DFT results

Task: estimate the DFT-HSE06 result for Al_Hf in the Ru(0001)/a-HfO2/Ru(0001) stack (distance to the outermost electrode plane 5.5 Å, interface 1, in am-HfO2, coordination 8 O, sheet density 10.5×10¹³ cm⁻²) (remark: one site in one model; run without spin).
Answer: defect charge state with E_F aligned to the electrode Fermi level -1 e, number of electrons transferred from the defect to the electrode (Bader) -0.40, minimum bond length at the Al atom (Al–O bond) 1.870 Å and Bader charge of the Al atom 2.59 e